Formula & Symmetry & System & Theory & Remark & E_f [eV/atom] & experiment \\
\hline
Ti2SrPbO6 & P4mm & - & PBE & doubtful: it includes the strain energy of another functional's geometry & -2.7 & - \\
Ge3Si2C & Cm & - & AM05 & doubtful: it includes the strain energy of another functional's geometry & 0.4 & - \\
CuEuP & P6_3/mmc & - & PET-OMat-S (machine-learned potential) & - & -0.9 & - \\
MoTiSe2Te2 & P3m1 & - & rev-vdW-DF2 & - & -0.6 & - \\
Ti3NbSi4 & Pmmm & - & LDA & doubtful: it includes the strain energy of another functional's geometry & -0.6 & - \\
ordered MoS0.5Se0.5Te & P-6m2 & ordering with P-6m2 symmetry, 0% of pairs unlike & LDA & - & -0.6 & - \\
NiWP8 & P-31c & - & PBE & - & -0.3 & - \\
FeNa2Se2O8 & C2/c & - & PBE+U & - & -1.6 & - \\
Sn3In3ZrSr & P4mm & - & PBE & - & -0.3 & - \\
ordered AlTe0.25Se0.25S0.5 & P3m1 & ordering with P3m1 symmetry, 0% of pairs unlike & PET-OMAD-S+D3(BJ) (machine-learned potential) & - & -0.6 & - \\
VRb4O4 & P-1 & - & PBE+U & - & -2.0 & - \\
B2 TiNi & Pm-3m & - & LDA & - & -0.4 & formation enthalpy -15.9 kcal/mol (CsCl type, 298 K) \\
ReWS2Se2 & P3m1 & - & rSCAN & doubtful: it includes the strain energy of another functional's geometry & -0.5 & - \\
Pt3S2Se4 & C2/m & C2/m order with 44% unlike pairs & PBE+D3(BJ) & - & -0.4 & - \\
GeMn2O4 & Fd-3m & - & PBE & not the ground state & -1.4 & - \\
Sn3HfC4 & P-43m & - & PET-OMAD-S (machine-learned potential) & - & 0.6 & - \\
SnPbSTe & Pmmn & - & PET-OMat-S (machine-learned potential) & - & -0.4 & - \\
AlScP2 & R-3m & - & PET-OMAD-S (machine-learned potential) & - & -0.9 & - \\
Cr2Lu2O7 & I4_1/amd & - & PBE+U & - & -3.0 & - \\
GaScBN3 & Cm & - & MACE-MPA-0 (machine-learned potential) & - & -0.8 & - \\
HgCa3O4 & P4/mmm & - & r²SCAN+rVV10 & - & -2.6 & - \\
Pb3Si3N8 & P-6 & - & MACE-MPA-0 (machine-learned potential) & - & 0.0 & - \\
GeSnSe2Te & R3m & - & LDA & doubtful: it includes the strain energy of another functional's geometry & -0.2 & - \\
Al2LuScO6 & I-42m & - & LAK & doubtful: it includes the strain energy of another functional's geometry & -3.5 & - \\